A (0001) film of Au8AgZn6 (about 11 Å thick (on the ordered crystal's own axes), with Pd for the outermost Au) was studied in r²SCAN (remark: doubtful), where its density of states within about 0.2 eV of the Fermi energy equals 0.339 states/eV per atom.
A (10-10)-oriented surface of Ti3Ni3GeSi2 (P-62m) (21.0 Å thin film) was studied in HSE, where its density of states within about 0.2 eV of the Fermi energy equals 0.343 states/eV per atom.
A (10-10)-oriented surface of FeCo4Pt (P6/mmm) (3.5 Å thin film) was studied in r²SCAN, where its density of states within about 0.2 eV of the Fermi energy equals 0.846 states/eV per atom, its spin polarisation near the Fermi level equals -67.40 % and its highest spin magnetic moment among all atomic sites equals 3.205 Bohr magnetons.
Within HSE, a (001)-oriented surface of V3B3C (Cmcm) (7.4 Å thin film) is found to have a density of states within about 0.2 eV of the Fermi energy of 0.334 states/eV per atom.